{"compound": "Sr2CoRhO5", "space_group": "Cmc21", "method": "r2SCAN+U", "bulk modulus K [GPa]": 83}
{"compound": "K2PdCl2F4", "space_group": "I4/mmm", "method": "r2SCAN", "electron effective mass in the ab plane [m_e]": 2.0, "me*[001] [m_e]": 0.32}
{"compound": "BaLaMg2Sn2", "space_group": "P-3m1", "method": "r2SCAN", "reflectance (λ = 450 nm) [%]": 49, "reflectance (λ = 550 nm) [%]": 45, "reflectance (λ = 633 nm) [%]": 44, "reflectance (λ = 650 nm) [%]": 44}
{"compound": "MgNiGe2O6", "space_group": "C2/c", "method": "r2SCAN+U", "me* at 15° from c [m_e]": 0.35, "electron mass transverse to that direction [m_e]": 0.38}
{"compound": "LiCe2I6", "space_group": "P-1", "method": "r2SCAN+rVV10", "formation energy from the elements [eV atom⁻¹]": -1.52}
{"compound": "Tl2Mn2InSe6", "space_group": "C2/m", "method": "r2SCAN+rVV10", "density of states at the Fermi energy including spin-orbit interaction [per eV per atom]": 0.33}
{"compound": "La3Ir4Sn4", "space_group": "I-43m", "method": "r2SCAN", "principal component of the electric field gradient at the lanthanum site [×10²¹ V/m²]": -26.6, "asymmetry parameter of the electric field gradient at La": 0.00, "unsigned quadrupole coupling constant (QCC) of La [MHz]": 133, "highest pure quadrupole resonance frequency of lanthanum [MHz]": 28.4, "principal component of the electric field gradient at the tin site [×10²¹ V/m²]": -24.0, "asymmetry parameter of the electric field gradient at Sn": 0.00}
{"compound": "BaZrAs", "space_group": "P4/nmm", "method": "r2SCAN+rVV10", "bulk modulus K [GPa]": 27}